First-principles data

At the r2SCAN+rVV10 level, the reaction MoO2Br* + H2 → MoHO2* + HBr on β-Si3N4(0001) with 6.0 OH and 6.0 NH per nm², carrying the product of O-H* + MoO2Br2 → O-MoO2Br* + HBr (cell footprint 1.50 nm²) (remark: the reference surface relaxed to a lower form; the slab has a lower form) shows a Bader charge of the reacting Mo atom at the transition state of 2.53 e and a Bader charge of the reacting Br atom at the transition state of -0.34 e.
At the r2SCAN with HSE06 band edges level, Cu in an interstitial position in monoclinic zirconium(IV) oxide [P2$_1$/c] (remark: a lower state may be missing; less sure for a partly filled d or f shell; the host's gap may be too narrow) shows a transition level above valence band (+3/+2) of 1.11 eV, a transition level below conduction band (+3/+2) of 4.09 eV, a transition level above valence band (+2/+1) of 2.37 eV, a transition level below conduction band (+2/+1) of 2.84 eV, a transition level above valence band (+1/-1) of 4.50 eV and a transition level below conduction band (+1/-1) of 0.70 eV.
At the transition-state theory on ωB97M-V//r2SCAN+rVV10 level, the reaction O-H* + SiH3Cl → O-SiH3* + HCl on SiOCH model surface of methylated a-SiO$_2$ (2.8 Si-CH$_3$/nm², 1.4 OH/nm²) (10 Pa gas pressure, 1.45 nm² cell) (remark: r2SCAN+rVV10 missed its lab check on sticking probabilities; one patch of a glass that a learned potential made; the slab may have a lower form) shows a Arrhenius activation energy of the reaction from the adsorbed state (250 °C) of 1.05 eV, a log10 of the rate constant of the reaction from the adsorbed state in s⁻¹ (250 °C) of 1.4, a log10 of the reverse rate constant in s⁻¹ (250 °C) of 0.6 and a log10 of the reaction probability per collision (250 °C) of -10.4.
At the r2SCAN+rVV10 level, MoOF4 adsorbed on a full inhibitor layer of aniline (bound by aniline → C6H6N* + ½ H2; 2.0 per nm²), less one molecule per cell, on bare W(110) (1.48 nm² cell) shows a shortest distance from the molecule's Mo to the surface's W of 2.53 Å, a shortest distance from the molecule's O to the surface's W of 2.02 Å, a height of the precursor's Mo above the undisturbed layer's top heavy atom of -0.3 Å and a net Bader charge of the adsorbed molecule of -2.29 e.
At the r2SCAN on PBEsol geometries level, substitutional Sb (Mo site) at the 1/2⟨111⟩ dislocation of edge character in molybdenum (Mo) [Im$\bar{3}$m] (slip vector 1/2⟨111⟩ on (110), line sense along ⟨112⟩, one defect per 7.7 Å of dislocation length) (remark: this method missed its lab check in other metals) shows a binding energy to the dislocation (positive if they attract) of 1.22 eV.
According to r2SCAN+rVV10//rev-vdW-DF2, CH$_2$C(O)O* → CHC(O)O* + H* on Ru(10$\bar{1}$5) (remark: not checked against measurements) has a reaction energy (each species adsorbed separately) of -0.15 eV.
According to r2SCAN+rVV10 with HSE06 band edges, a substitutional C impurity at the Sb site in zinc-blende indium monoantimonide [F$\bar{4}$3m] (under the most favourable growth conditions for the dopant, Δμ_C = 0 eV and Δμ_Sb = -0.41 eV relative to the elemental phases) (remark: an unsure finite-size correction; not checked against measurements) has a formation energy with Fermi level at valence band top (charge -1) of 3.16 eV and a formation energy with Fermi level in mid gap of 2.98 eV.
According to HISS, F_O in a-InGaZnO$_4$ (cooling rate 3 K/ps) (nearest neighbors of the original O atom: Ga (1.85 Å), Zn (1.97 Å), Zn (2.14 Å), In (2.21 Å)) (remark: a learned potential made the glass; not checked against measurements; one site in one model; includes a lasting rearrangement of the glass) has a transition level below conduction band (+1/-1) of -0.57 eV.
At the transition-state theory on RPBE with r2SCAN+rVV10's prefactor level, an isolated Ir adatom on Ir(111) with 0.25 ML of Au substituted into the surface layer (remark: not checked against measurements; the added element's arrangement is assumed) shows a rate per path of hopping in the easiest direction (25 °C) of 2.5e-11 s⁻¹, a rate per path of hopping in the easiest direction (100 °C) of 1.1e-06 s⁻¹, a rate per path of hopping in the easiest direction (250 °C) of 0.20 s⁻¹ and a rate per path of hopping in the easiest direction (400 °C) of 170 s⁻¹.
At the r2SCAN+rVV10 level, a top Ga atom (originally bonded to 3 O) carrying 3 Cl and 1 py (the surface has 3 H on its O atoms; py = pyridine) on bare β-Ga2O3(010) (1.37 nm² cell) (remark: a state may be metastable; the surface is metastable, as it has a lower form) shows a Bader charge of the Ga atom of 1.87 e, a total Bader charge of the ligands of -1.75 e, an outward displacement of the Ga atom of 1.89 Å, a length of the Ga atom's shortest bond to the surface of 1.82 Å and a number of the Ga atom's remaining bonds to the surface of 2.
According to DFT (r2SCAN), wurtzite Zn$_{0.67}$Mg$_{0.33}$O doped with Li on 8.33% of cation sites and charge-compensated by vacancies on 4.17% of the O sites (zero stress, one Zn$_{28}$Mg$_{16}$Li$_4$O$_{46}$ special quasirandom structure (SQS), single-domain) (remark: not checked against measurements) has a piezoelectric constant e33 of 1.39 C/m², a piezoelectric constant e31 of -0.54 C/m², a piezoelectric constant e15 of -0.42 C/m² and a piezoelectric constant e31,f of a clamped film of -1.29 C/m².
At the PBE0-D3(BJ)/SMD//B3LYP-D4 level, the aqueous cleavage of the Si-O bond of Si(CH3)-O at a corner of the cage Si4O6, whose other corners bear H (a cluster model of a low-k organosilicate) by HF with H3O⁺ (3 extra explicit H2O, [preassociated etchant] = 1 M, associative mechanism) (remark: this method missed its lab check) shows a Gibbs energy barrier at 25 °C (largest rise from the reactants or any minimum reached first) of 75.8 kJ/mol and a log10 of the Eyring rate per bond in s⁻¹ (25 °C, 1 mol/L of preassociated etchant) of -0.5.
At the B3LYP-D4/C-PCM with 12 explicit outer waters level, the [AsO(OH)$_3$] species in an aqueous medium (singlet tetrahedral complex) shows a mean bond length from As to oxo of 1.650 Å, a mean bond length from As to hydroxide of 1.732 Å, a mean number of hydrogen bonds donated to the outer waters of 3 and a mean number of hydrogen bonds accepted from the outer waters of 3.5.
According to ωB97M-V//ωB97X-D3(BJ), the gas-phase dissociation SiF4(PMe3)⁺ (in loosely held pieces) → SiF3(PMe3) + F⁺ (remark: not checked against measurements) has a dissociation energy at 0 K of 16.17 eV.
At the ωB97X-D3(BJ) level, gaseous HfCl3(acac)⁺ (doublet, cation of: (acetylacetonato)trichlorohafnium) shows a zero-point energy of 3.128 eV.
According to DFT (r2SCAN), a freestanding 1.24 nm (111) film of copper (Cu) [Fm$\bar{3}$m] (6 atomic layers thick, top surface covered by an ordered fluorine overlayer at 9 atoms nm⁻², T = 300 K, current ∥ [1$\bar{2}$1]) (remark: not checked against measurements) has a ballistic conductance per width of 15.5 G₀/nm, a ballistic conductance per cross-sectional area of 0.967 ×10¹⁵ S/m², a ratio to the bulk's ballistic conductance per area of 0.857, a ratio to the bulk's conductivity (at the same constant relaxation time) of 0.709 and a ratio to the clean film's ballistic conductance (along the same crystal direction) of 0.857.
At the ωB97M(2) with measured sublimation enthalpies level, the reaction Rh(C2H4)2(acac)(g) + 9/2 CH3CH(CH3)OH(g) → Rh(s) + Hacac(g) + 9/2 CH3C(CH3)O(g) + 4 CH4(g) (Hacac: acetylacetone (enol), acac: acetylacetonate) (remark: the same calculation in ωB97M-V missed its lab check) shows a reaction enthalpy at 298 K of -1.74 eV.
At the rev-vdW-DF2 level, the reaction TaCp(CO)4(g) + 3 Al(CH3)3(g) → Al3Ta(s) + CpH(g) + 5/2 C2H4(g) + 4 CO(g) + 4 CH4(g) (remark: this method missed its lab check, putting depositions too far uphill) shows an electronic reaction energy of 2.63 eV, a reaction free energy with each gas at 1 bar (200 °C) of -1.56 eV, a reaction free energy with each gas at 1 bar (300 °C) of -2.39 eV and a reaction free energy with each gas at 1 bar (400 °C) of -3.19 eV.
According to rev-vdW-DF2//r2SCAN+rVV10, the reaction BH3(g) + H* → BH2* + H2(g) (exchange with a surface group; the two bonds swap partners) at a surface Si atom on H-covered Si(001)-2×1, with one P atom just under the site (2.36 nm² cell) (remark: not checked against measurements) has an adsorption energy before reaction (negative if bound) of -0.83 eV and a reaction energy (from the separated reactants to the separated products) of -0.32 eV.
At the PBE0-D3(BJ)//ωB97X-D3(BJ) level, the gas-phase formation of Mo(SiH$_3$)F$_4$ and SiH$_3$F from MoF$_5$ and Si$_2$H$_6$ by silylation (remark: not checked against measurements; part of the path wasn't followed, so the barrier may be higher) shows a transition-state enthalpy at 298 K (relative to the separated reactants, doublet path) of 24.7 kJ/mol.
According to r2SCAN+rVV10//rev-vdW-DF2, SiHCH$_3$ adsorbate on PtSi(011) with Si termination, indexed with axes b < a < c (remark: the same calculation in rev-vdW-DF2 missed its lab check) has a formation energy (against CH4(g), SiH4(g) and H2(g)) of -0.47 eV.
At the r2SCAN with HSE06 band edges level, a substitutional H impurity at the F site in rhombohedral yttrium oxide fluoride [R$\bar{3}$m] (remark: the carriers may be the host's own; a charge may not be stable; the host's gap may be too narrow) shows a transition level above valence band (0/-1) of 6.09 eV, a transition level below conduction band (0/-1) of 0.55 eV, a transition level above valence band (-1/-2) of 6.28 eV and a transition level below conduction band (-1/-2) of 0.36 eV.
According to r2SCAN+rVV10, the reaction NH2* → NH2(g) (desorption of a radical) at a surface Si atom on otherwise H-covered 4H-SiC(11$\bar{2}$0) (H adsorbed on a neighbouring C atom, 1.07 nm² slab cell) (remark: not checked against measurements) has a desorption energy of 4.46 eV.
At the ωB97M-V//ωB97X-D3(BJ) level, the gas-phase dissociation SnH2(tBu)⁻ → SnH(tBu) + H⁻ (remark: not checked against measurements) shows a dissociation energy at 0 K of 3.14 eV.
According to ωB97X-D3(BJ), the gas-phase formation of Al(SiCl$_3$)(CH$_3$)$_2$ and HCl from Al(CH$_3$)$_2$Cl and SiHCl$_3$ by silylation has an activation entropy at 298 K and 1 bar (from separated reactants, singlet path) of -165.7 J/(mol K) and a zero-point contribution to the activation enthalpy (from separated reactants, singlet path) of -5.7 kJ/mol.
At the PBE0-D3(BJ) on r2SCAN+rVV10 geometries level, the reaction Si-CH3 + H2O → Si-OH + CH4 of one molecule with one Si-CH3 bond in organosilicate glass (SiCOH) with two methyl groups to three Si (modelled as Si27C18O45H54) (at one 1.84 Å bond picked as typical, with the attacked Si bonded to 3 O and 1 C, and the leaving C to 3 H and 1 Si at angles of 110°, 111° and 111° to the bond) (remark: the glass is a bond-switching model) shows a calculated gap of the cell at Γ (before the molecule comes) of 7.88 eV, a calculated gap of the cell at Γ (with the molecule beside it, before it reacts) of 7.94 eV, a calculated gap of the cell at Γ (at the transition state) of 6.80 eV and a calculated gap of the cell at Γ (in the product) of 7.94 eV.
At the r2SCAN+rVV10 level, the etch step Cl(g) → Cl (on the site's own Si), with none of the surface's bonds parted (the first reaction of Cl• near the Si-Si back bond of (*Si)3SiCl) on Si(111) with one H bonded to every outermost Si atom (simulation cell with a 1.15 nm² cross-section parallel to the surface) (remark: its electronic state is in doubt; the etchant has already bound at the start; the saddle may be that of another motion) shows a Si-Cl distance at the transition state (a bond that the reaction forms) of 2.58 Å and a lower bound on the transition state's imaginary frequency of 149 cm-1.
At the rev-vdW-DF2 level, the CHC adsorbate on Co(0001) shows a net Bader charge on the adsorbate of -0.83 e, a work function change on adsorption (one adsorbate per 0.85 nm²) of -0.22 eV and a highest harmonic wavenumber of the adsorbate of 3034 cm-1.
According to ωB97M-V//ωB97X-D3(BJ), the gas-phase dissociative electron attachment e⁻ + ZrCp(NH2) → ZrCp + NH2⁻ (remark: not checked against measurements; a ground state's spin is unsure) has a thermochemical threshold energy at 0 K of 3.76 eV.
According to LAK, Pd$_5$As [C2/m] (r2SCAN-optimized geometry with lattice parameters a < b < c) has a product ρλ of resistivity and mean free path (constant mean free path, from the conductivity's mean over directions) of 15.6 ×10⁻¹⁶ Ω m².
At the r2SCAN ΔSCF on r2SCAN+rVV10 geometries level, a C atom (bonded to H and 2 C; C-C 1.38 to 1.41 Å; the higher in binding energy of 2 such) of gaseous benzotriazole (isolated-molecule calculation) shows a core-level C 1s binding energy (from the vacuum level, calibrated to one measured line) of 290.62 eV, a core-level C 1s binding-energy shift (relative to C bonded to 4 H in gaseous CH4) of -0.22 eV, an initial-state part of the C 1s shift (relative to C bonded to 4 H in gaseous CH4) of 1.25 eV and a final-state (screening) part of the C 1s shift (relative to C bonded to 4 H in gaseous CH4) of -1.47 eV.
At the r2SCAN-D4//ωB97X-D3(BJ) level, the gas-phase dissociative electron attachment e⁻ + GeH2Et → GeHEt⁻ + H (remark: not checked against measurements) shows a thermochemical threshold energy at 0 K of 1.52 eV.